First-principles data

[RPBE ΔSCF on r2SCAN+rVV10 geometries] bare Pt(111), surface Pt atom (bonded to H and 9 Pt; level with the adsorbate-free surface's top heavy atom; one of 3 alike) beside the adsorbed product of the step Et* → CH2=CH2* + H* (earlier: Et is adsorbed alone), coverage 0.94 per nm² (remark: the program warned about the relaxation's electronic state; the product may have lower forms): EB(Pt 4f7/2) (EF = 0, calibrated to one experimental line) = 70.84 eV, Pt 4f7/2 chemical shift referenced to the substrate's own Pt 4f7/2 line = -0.22 eV
[PBEsol on r2SCAN geometries] beryllium interstitial in amorphous Ru72B28, relaxed from the largest voids, site-averaged (remark: the same calculation in r2SCAN missed its lab check; a learned potential made the glass; single hops understate the barrier to diffusion): energy barrier of the most facile single hop = 1.35 eV
[HSE] 2H-WS2 (P63/mmc), N on S's site next to Ta on W's site, 2H polytype, at the measured lattice, charge -1, Cs symmetry, local vibrational mode: the highest of 4: harmonic wavenumber ν̃ = 627 cm⁻¹
[r2SCAN+rVV10] hydroxylated α-phase Al2O3(0001) at 15.3 bridging OH per nm², reaction O-H* + Pt(MeCp)Me3 → O-Pt(MeCp)Me2* + CH4 (first ligand exchange), in-plane supercell area of 1.37 nm²: ΔE_ZPE for the forward barrier from the adsorbed state = -0.14 eV, ΔZPE‡ relative to the separated reactants = -0.14 eV, vibrational zero-point contribution to the adsorption energy ΔE_ads in the pre-reaction complex = 0.00 eV, zero-point energy correction to the reaction energy (separated reactants to separated products) = -0.10 eV